- pyrite-type SiAs2 in Pa-3: DFT-PBEsol average DOS within approximately ±0.4 eV of the Fermi level 0.189 states/eV per atom
- Co₃RhFe₂Ga₂ in Fmmm, No. 69: DFT-PBEsol average DOS within approximately ±0.4 eV of the Fermi level 0.639 states/eV per atom, electron spin polarization in an energy window around EF -23.64 %, shear modulus (VRH average) 76.39 GPa, Hill Young's modulus EH 204.1 GPa, largest normal-mode wavenumber at the simulation cell's Brillouin-zone center 309.4 cm^-1, maximum local spin moment 2.857 Bohr magnetons
- gray tin (Sn): DFT (r2SCAN) average DOS within approximately ±0.4 eV of the Fermi level 0.062 states/eV per atom
- IrPt₄ in I4/m, No. 87: MS-B86bl average DOS within approximately ±0.4 eV of the Fermi level 1.331 states/eV per atom
- Nb₆PdPt in Pm3̄, No. 200: WC average DOS within approximately ±0.4 eV of the Fermi level 1.110 states/eV per atom
- Ge6MoWCo4 in I4/mmm: AM05 average DOS within approximately ±0.4 eV of the Fermi level 0.849 states/eV per atom
- Ge4P5N3 in R3: DFT (LDA) average DOS within approximately ±0.4 eV of the Fermi level 0.209 states/eV per atom
- TiSi2 in P21/m: vdW-DF average DOS within approximately ±0.4 eV of the Fermi level 0.287 states/eV per atom
- WCo₂Ga in P4/mmm, No. 123: SG4 average DOS within approximately ±0.4 eV of the Fermi level 0.633 states/eV per atom
- A15 Ti₃Ir: DFT (LDA) average DOS within approximately ±0.4 eV of the Fermi level 1.284 states/eV per atom
- HfIrCuAl in Imm2: hybrid DFT (HSE06) average DOS within approximately ±0.4 eV of the Fermi level 0.489 states/eV per atom
- SrCaY₂Au₄Zn₄ in C2/m, No. 12: vdW-DF-cx (remark: doubtful: the average over energy may be far from the value at the Fermi level itself, and can even change the other way) average DOS within approximately ±0.4 eV of the Fermi level 0.613 states/eV per atom
- Ga2Al4N5As in Cm: SOGGA11 average DOS within approximately ±0.4 eV of the Fermi level 0.051 states/eV per atom
- HfNb5Pd2 in Immm: DFT (r2SCAN) average DOS within approximately ±0.4 eV of the Fermi level 0.981 states/eV per atom, largest normal-mode wavenumber at the simulation cell's Brillouin-zone center 223.6 cm^-1
- Cu₃AgIn in Cm, No. 8: r²SCAN+D4 average DOS within approximately ±0.4 eV of the Fermi level 0.268 states/eV per atom, Ag₄In–Cu₄In mixing energy (I4/m endmembers as reference) 54.32 meV per atom
- CoPt in Pmma, No. 51: DFT (r2SCAN) (remark: not the ground state) average DOS within approximately ±0.4 eV of the Fermi level 0.834 states/eV per atom, maximum local spin moment 2.199 Bohr magnetons; vs observed: CoPt (CuAuI type, P4/mmm): ordered moment 1.6 μB (for Co, atomically ordered)